When the reactant complex of the gas-phase oxidative addition Rh(MeCp) + NH3 → RhH(MeCp)(NH2) (S = 1) is calculated with ωB97X-D3(BJ), the length of the N–H bond that is cleaved in the reaction is 1.01 angstrom, the Mayer bond order of the N–H bond broken in the reaction is 0.98, the Rh–N distance (bond formed in the reaction) is 2.19 angstrom, the Mayer bond order of the Rh–N bond formed in the reaction is 0.34, the Rh–H distance (bond formed in the reaction) is 2.70 angstrom and the Mayer bond order of the Rh–H bond formed in the reaction is 0.00. We ran ωB97X-D3(BJ) on the gas-phase oxidative addition Mo(CH2CHCH2)Cp(CO) + NH3 → MoH(CH2CHCH2)(NH2)Cp(CO) and found that its distance in the product between the formerly bonded N and H atoms is 2.34 angstrom, its product Mayer bond order for the broken nitrogen–hydrogen bond is 0.00, its r(Mo–N) for the bond formed in the product is 2.10 angstrom, its Mayer bond order between the newly bonded Mo and N atoms in the product is 1.01, its r(Mo–H) for the bond formed in the product is 1.73 angstrom and its Mayer bond order between the newly bonded Mo and H atoms in the product is 0.52. When gaseous NHCl⁺ (triplet, cation of: chlorohydridonitrogen) is calculated with ωB97X-D3(BJ) (remark: a ground state's spin is unsure), the N–H separation is 1.034 angstrom, the N–Cl separation is 1.515 angstrom and the chlorine–nitrogen–hydrogen angle is 135 deg. When the gas-phase oxidative-addition TS for RuCl2(CO)2 + NH3 → RuH(NH2)Cl2(CO)2 (along the singlet reaction coordinate) is calculated with ωB97X-D3(BJ), the bond-breaking N···H distance is 1.65 angstrom, the Mayer bond order for the N-H bond being cleaved is 0.32, the length of the developing ruthenium–nitrogen bond is 1.94 angstrom, the MBO(Ru···N) for the bond being formed is 0.87, the length of the developing ruthenium–hydrogen bond is 1.60 angstrom and the MBO(Ru···H) for the bond being formed is 0.61. When gaseous NHCl2 (name: dichloroamine) is calculated with ωB97X-D3(BJ), the N–H separation is 1.018 angstrom, the distance from central N to ligand Cl is 1.731 angstrom, the chlorine–nitrogen–chlorine angle is 110 deg and the chlorine–nitrogen–hydrogen angle is 103 deg. We ran ωB97X-D3(BJ) on the transition state of the gas-phase oxidative addition PtCl2(CO) + NH3 → PtH(NH2)Cl2(CO) (singlet path) and found that its bond-breaking N···H distance is 1.86 angstrom, its Mayer bond order for the N-H bond being cleaved is 0.26, its length of the developing platinum–nitrogen bond is 1.95 angstrom, its MBO(Pt···N) for the bond being formed is 0.83, its length of the developing platinum–hydrogen bond is 1.55 angstrom and its MBO(Pt···H) for the bond being formed is 0.77. We ran ωB97X-D3(BJ) on the gas-phase oxidative addition Ir(C2H4)(acac) + NH3 → IrH(C2H4)(acac)(NH2) (acac: acetylacetonate) and found that its distance in the product between the formerly bonded N and H atoms is 2.99 angstrom, its product Mayer bond order for the broken nitrogen–hydrogen bond is 0.04, its r(Ir–N) for the bond formed in the product is 1.92 angstrom, its Mayer bond order between the newly bonded Ir and N atoms in the product is 1.11, its r(Ir–H) for the bond formed in the product is 1.54 angstrom and its Mayer bond order between the newly bonded Ir and H atoms in the product is 0.95. When gaseous NHF⁺ (singlet, cation of: fluorohydridonitrogen) is calculated with ωB97X-D3(BJ) (remark: a ground state's spin is unsure), the N–H separation is 1.064 angstrom, the N–F separation is 1.228 angstrom and the fluorine–nitrogen–hydrogen angle is 108 deg.